DFT results

| Crystal | Symmetry | Case | Functional | Energy relative to the Pm order with 40% unlike pairs [meV/atom] |
|---|---|---|---|---|
| Pb3SnSeSTe2 | Pm, No. 6 | Pm order with 20% unlike pairs | r²SCAN | -0.712 |